{"formula": "vitreous GeSe₂", "case": "reaction Ge-Se + HCl → Ge-Cl + H-Se of one molecule with one Ge-Se bond, at one 2.44 Å bond picked for a low transition state, with the attacked Ge bonded to 2 Se, and the leaving Se to 2 Ge at an angle of 94° to the bond, before the molecule comes", "xc": "r2SCAN+rVV10", "remark": "a learned potential made the glass", "Bader charge of the attacked Ge [e]": 0.70, "Bader charge of the leaving Se [e]": -0.53}
{"formula": "trinickel silicide", "sg": "Pm3̄m", "case": "iron diffusion via vacancies, on Ni's site, paired with a vacancy of Ni", "xc": "r²SCAN", "Bader charge of Fe (in the lowest state) [e]": 0.37, "magnetic moment of Fe (in the lowest state) [μB]": 2.63, "relaxation volume (in the lowest state) [Å³]": -1.3, "shortest Fe-Ni distance (in the lowest state) [Å]": 2.40, "shortest Fe-Si distance (in the lowest state) [Å]": 2.46}
{"formula": "initially bare bixbyite Y2O3(111), after replacing 3.1 O per nm² by 2 Br each", "case": "1.94 nm² cell", "xc": "RPBE//r2SCAN+rVV10", "remark": "a rebuilt layer, which a real surface needn't reach", "shift of the vacuum level from the unmodified surface (against the potential deep in the slab) [eV]": 1.56}
{"formula": "cyclo[CH₂CH₂CH₂CH₂CH₂]* + * → cyclo[CH₂CH₂CH₂CH₂CH]* + H* over Rh(100)", "xc": "optB88-vdW//rev-vdW-DF2", "remark": "the same calculation in rev-vdW-DF2 missed its lab check", "activation barrier from the adsorbed reactant [eV]": 0.55, "energy of the transition state relative to the gas-phase reactant [eV]": -0.20}